Computed values

## oxygen-vacancy–fluorine complex near the amorphous SiO2/amorphous InGaZnO4 interface (model no. 2), 2.1 Å into the amorphous InGaZnO4 from interface 2
HSE results
remark: one site in one model; a lower structure may be missing; not checked against measurements
F binding energy relative to interstitial F 7.0 Å into a-InGaZnO4, positive if bound, EF at the VBM of a-InGaZnO4: -1.98 eV
Eb (positive if bound) vs. interstitial F 7.0 Å into amorphous InGaZnO4, EF at mid-gap of amorphous InGaZnO4: 1.10 eV
E_bind (> 0 if bound) relative to interstitial F 7.0 Å into amorphous InGaZnO4, EF at CBM (a-InGaZnO4): 1.10 eV